{"compound": "Sr2ZrPbO6", "space_group": "R3", "method": "SevenNet-0 (machine-learned potential)", "ΔH_f [eV/atom]": -2.50}
{"compound": "rhombohedral CrVTi₃N₅", "space_group": "R3m", "method": "PET-OMat-S (machine-learned potential)", "ΔH_f [eV/atom]": -1.36}
{"compound": "rhombohedral Ba₂NaKBr₆", "space_group": "R3", "method": "GGA-PBEsol", "ΔH_f [eV/atom]": -2.08}
{"compound": "VHf2SSe5", "space_group": "Cm", "method": "MACE-MPA-0 (machine-learned potential)", "remark": "doubtful: it includes the strain energy of another functional's geometry", "ΔH_f [eV/atom]": -1.13}